| compound | space group | method | result |
|---|---|---|---|
| Sn3Ge5 | Cm | PBEsol | formation energy per atom 0.1 eV per atom |
| ordered Cd0.5Zn0.5O | P3m1 | HSEsol | calculated VBM–CBM gap 1.4 eV |